- YMgGe [I4/mmm, #139]: DFT (r2SCAN) reflectance dip wavelength 410 nm, reflectance at the local minimum of the reflection spectrum 39 %
- LaCoZnGa$_2$ [P4/mmm, #123]: DFT (r2SCAN) reflectance dip wavelength 480 nm, reflectance at the local minimum of the reflection spectrum 46 %